{"compound": "MgO", "space_group": "Fm-3m", "system": "F on O's site next to a vacancy of Mg, charge +2, spin 3/2, about C2v symmetry, nucleus: O with 6 Mg at 2.08 to 2.14 Å, 2.93 Å from the atom with the most spin, mean of 4 alike", "method": "r2SCAN on HSE06 geometries", "remark": "HSE06, which gave the structure, may spread the hole too far", "¹⁷O NQCC [MHz]": -0.74, "spin density integrated over the atom's Voronoi cell [electrons]": 0.039}
{"compound": "C replacing O near the interface of an amorphous Al2O3 layer on amorphous InGaZn4O7", "system": "6.6 angstroms inside the InGaZn4O7 (amorphous) from interface 1", "method": "HISS", "remark": "one site in one model; a metastable level in HSE06; the glass itself may hold the carrier; includes a wider rearrangement of the stack; the same calculation in HSE06 missed its lab check", "defect level (+1/0) above E_V of a-InGaZn4O7 [eV]": 2.67, "defect level (0/-1) above E_V of a-InGaZn4O7 [eV]": 3.23, "defect level (-1/-2) above E_V of a-InGaZn4O7 [eV]": 2.55}